Calculated properties

When Sn6SSe3Te2 in Pm is calculated with PET-OMAD-S (machine-learned potential), the E_form is -0.39 eV/atom.

We ran DFT (PBEsol) on a free-standing 2D crystal of ordered Sn0.5Ge0.5Bi2Te4 (in-plane ε_xx = ε_yy = +1.2%) and found that its strain energy is 1.877 meV/atom and its average in-plane stress (tensile positive) is 1.143 N/m.

When AgIn2 (I4/mcm) is measured, a = 6.883, c = 5.615 Å (CuAl2 type). When CuAl2-type AgIn2 is calculated with DFT (PBEsol), the a is 6.809 Å, the lattice parameter c is 5.588 Å, the mass per unit volume is 8.654 g cm⁻³, the average nearest-neighbour interatomic distance is 2.885 Å, the smallest first-neighbour distance of indium is 2.931 Å and the longest In bond length in the first coordination shell is 3.643 Å.

When Nb3Mo3C2N4 in P-3m1 is calculated with r2SCAN+D3(BJ)-ATM, the E_form is -0.52 eV/atom.

When InGaSc2N4 in P3m1 is calculated with r2SCAN+rVV10, the calculated electronic band gap is 1.85 eV.

We ran DFT-LDA on WSnS3Te in P3m1 and found that its calculated electronic band gap is 0.00 eV.

When zinc metagermanate in Ibam is calculated with DFT (PBE) (remark: doubtful), the hole effective mass (harmonic mean over directions) is 2.020 m₀.

When silver metasilicate in Cmcm is calculated with r2SCAN meta-GGA, the hole effective mass (harmonic mean over directions) is 1.204 m₀.